Calculated properties

We ran r²SCAN on monoclinic Pt3RhGe4 (Pm) and found that its mean atomic volume is 16.0 Å3/atom. When monoclinic BiCaO3 (P2_1/c) is calculated with r²SCAN, the mean atomic volume is 14.4 Å3/atom. We ran r²SCAN on GdNbO4 (I41/a) and found that its mean atomic volume is 12.8 Å3/atom. When monoclinic PbCa3Na2O6 (C2/m) is calculated with r²SCAN, the mean atomic volume is 13.3 Å3/atom. When EuFe2Si2 (I4/mmm) is calculated with r²SCAN, the mean atomic volume is 16.3 Å3/atom. When Ba4CaInAl5 (P-6m2) is calculated with r²SCAN, the mean atomic volume is 31.4 Å3/atom. When LaNbNi2Sn2 (Pmn21) is calculated with r²SCAN, the mean atomic volume is 20.9 Å3/atom. We ran r²SCAN+rVV10 on orthorhombic MnCuCsSe2 (Cmme) and found that its mean atomic volume is 26.6 Å3/atom.